formula, symmetry, system, functional, remark, result
tetragonal Hf1 O4 Zr1, P-4m2, +2.4% biaxial strain in the (001) plane, PBEsol, -, calculated smallest direct gap 3.813 eV
monoclinic Cl4 Cu1 In1, C2/m, -, PBE+D3(BJ), doubtful, hole mass (harmonic mean over directions) 3.405 m_e